| compound | system | method | remark | C_Q (e²qQ/h) of ¹⁷O [MHz] |
|---|---|---|---|---|
| amorphous phase of InGaZnO4 (3 K/ps quench) | O atom (bonded to 2 In and 1 Zn at 1.94 to 2.10 Å) (the higher in coupling of 2 such), defect-free, quenched sample 3 | r2SCAN with semicore states | such values missed their lab check; a learned potential made the glass | 5.79 |
| amorphous phase of In-Ga-Zn-O with 2:1:1 cation stoichiometry | O atom (bonded to 3 In at 2.09 to 2.14 Å), defect-free, quenched sample 6 | r2SCAN with semicore states | such values missed their lab check; a learned potential made the glass | 3.85 |